When O-deficient, Mg-doped monoclinic ZrO₂ (P21/c), 6.25% of cation sites holding Mg and 3.12% of O sites empty for charge neutrality (lattice-matched to the polar phase's (001) plane under 0% biaxial strain, own minimum-energy orientation, cation disorder from a single Zr₃₀Mg₂O₆₂ SQS) is calculated with HSE06 on r²SCAN+rVV10 geometries (remark: not checked against measurements; the polar phase is strongly distorted), the highest filled level relative to the polar Pca21 film's (aligned at the anions) is -0.13 eV and the lowest empty level relative to the polar Pca21 film's (aligned at the anions) is -0.35 eV.